At the r2SCAN level, Fr$_2$Ga$_2$Sb$_2$O$_7$ (space group P-3m1) shows an electron mass (in the ab plane) of 0.76 m_e and an electron mass (along c) of 1.9 m_e. At the r2SCAN+rVV10 level, Pb$_2$HgI$_4$ (space group R-3m) shows an electron mass (in the ab plane) of 0.27 m_e and an electron mass (along c) of 1.1 m_e. At the r2SCAN level, Ba$_7$SiO$_4$(BO$_3$)$_3$Br (space group P6$_3$mc) shows an electron mass (in the ab plane) of 1.7 m_e and an electron mass (along c) of 1.8 m_e. At the r2SCAN level, NaCuHfSe$_3$ (space group Pnma) shows an electron mass (along b) of 0.30 m_e, an electron mass (along a) of 2.3 m_e and an electron mass (along c) of 6.7 m_e. At the r2SCAN level, BiSc(BO$_3$)$_2$ (space group R-3) shows an electron mass (in the ab plane) of 1.1 m_e and an electron mass (along c) of 1.1 m_e. At the r2SCAN level, Ga$_5$As$_2$PS$_3$ (space group Pmm2) shows an electron mass (along a) of 0.16 m_e, an electron mass (along c) of 0.22 m_e and an electron mass (along b) of 0.26 m_e. At the r2SCAN level, ScSnNbO$_6$ (space group P4$_2$nm) shows an electron mass (in the ab plane) of 2.0 m_e and an electron mass (along c) of 0.64 m_e. According to r2SCAN, SrGaSbO (space group P6$_3$mc) has an electron mass (in the ab plane) of 0.19 m_e and an electron mass (along c) of 2.4 m_e. At the r2SCAN level, RhPuF$_6$ (space group R-3) shows an electron mass (in the ab plane) of 2.9 m_e and an electron mass (along c) of 3.0 m_e. According to r2SCAN+rVV10, Rb$_2$PdBrCl$_3$ (space group Amm2) has an electron mass (along c) of 0.71 m_e, an electron mass (along b) of 0.83 m_e and an electron mass (along a) of 11 m_e. According to r2SCAN+rVV10, BiHgInS$_4$ (space group Imma) has an electron mass (along a) of 0.17 m_e, an electron mass (along b) of 0.30 m_e and an electron mass (along c) of 0.38 m_e. According to r2SCAN+rVV10, Ca$_4$SbAsBr$_2$ (space group P2/m) has an electron mass (along b) of 0.39 m_e, an electron mass (at 4° from [101]) of 0.47 m_e and an electron mass (at 6° from [10−1]) of 0.56 m_e.